single Cu adatom at a B-type step on Cu(111) with 50% Ru in the edge row, at every other site by transition-state theory on r2SCAN+rVV10 with PBEsol's prefactor (remark: this method missed its lab check on barriers; the added element's arrangement is assumed; the prefactor is assumed, and may be tenfold off; only a scale, as the barrier is under 3 kT) => exchange-mediated step-descent rate per path, 25 °C 1.4e+12 s⁻¹, exchange-mediated step-descent rate per path, 100 °C 1.5e+12 s⁻¹, exchange-mediated step-descent rate per path, 250 °C 1.6e+12 s⁻¹, exchange-mediated step-descent rate per path, 400 °C 1.6e+12 s⁻¹